{"compound": "Σ7 (321) symmetric tilt boundary about [1̄11] in CsCl-type RuAl with nickel in place of ruthenium", "system": "boundary loaded with 1.0 solute atoms per nm²", "method": "r²SCAN", "remark": "not checked against measurements", "ΔE_seg, most stable site, referenced to the like site in bulk RuAl (negative for binding) [eV]": -0.52}